DFT results

r2SCAN run on Ca3LaMg4 (space group P4/mmm) finished: bulk modulus B = 28 GPa
r2SCAN run on ScPdAuAl (space group F-43m) finished: bulk modulus B = 135 GPa